Calculated properties

compound, space group, system, functional, remark, surface energy per unit area [J/m²]
LaYO3 (lanthanum yttrium oxide), "P6/mmm, no. 191", "(10-11) facet, t_film = 12.1 Å", PBEsol, -, 0.75
TiNi3Zn2, P-3m1, "(10-10) surface, 7.1 Å film", HSE06, doubtful: it includes the strain energy of another functional's geometry, 1.97
VFeGa, I4mm, "(110) surface, 14.1 Å film", HSE06, doubtful: it includes the strain energy of another functional's geometry, 1.94
K2SnBr4, C2/m, "(100) surface, 6.2 Å film", HSE06, -, 0.14
Ta2WC3, "I4/mmm, no. 139", "(0 0 1) facet, t_film = 13.2 Å", r²SCAN, -, 1.35
RbSbO2, "C2/c, no. 15", "(0 0 1) facet, t_film = 7.0 Å", HSE06, -, 0.26
Mg2Rh3In, "P4/mmm, no. 123", "(1 1 0) facet, t_film = 8.9 Å", r²SCAN+SOC, -, 1.63
VNi5, "Cmmm, no. 65", "(1 0 0) facet, t_film = 7.0 Å", PBEsol, -, 2.82
Hg2Zn2S3Se, "Cm, no. 8", "(0 1 0) facet, t_film = 10.0 Å", WC, doubtful: it includes the strain energy of another functional's geometry, 0.36
NaCd2InS4, "I-42m, no. 121", "(1 0 0) facet, t_film = 6.0 Å", r²SCAN+SOC, doubtful: it includes the strain energy of another functional's geometry, 0.59
In5Cl3I2, C2/m, "(010) surface, 9.5 Å film", r²SCAN, -, 0.07
Pd8CuSi2, "Immm, no. 71", "(0 0 1) facet, t_film = 11.4 Å", PET-MAD-S 1.6 (machine-learned potential), -, 1.48
TiNb3, "Fm-3m, no. 225", "(1 1 0) facet, t_film = 9.2 Å", r²SCAN, -, 2.10
VPd7, "I4/mmm, no. 139", "(1 0 0) facet, t_film = 5.8 Å", r²SCAN+rVV10, doubtful: it includes the strain energy of another functional's geometry, 2.14
ordered In0.8Ga0.2As, "I-4, no. 82", "(1 0 0) facet, t_film = 14.2 Å", r²SCAN, -, 0.89
Hg2ZnO3, "Cmc2_1, no. 36", "(1 0 0) facet, t_film = 5.3 Å", MACE-MPA-0+D3(BJ) (machine-learned potential), -, 0.60